DFT results

DD-PBE0 run on N_O defect in a-Ga-Zn-O (Ga/Zn = 2/1), 3-fold O site, pre-defect distances 1.83/1.94 Å to Ga and 2.09 Å to Zn (remark: a learned potential made the glass; not checked against measurements, and a related check on crystals missed; a single hole may be bound too weakly; one site in one model) finished: transition level below conduction band (0/-1) = 1.95 eV, transition level above valence band (0/-1) = 2.70 eV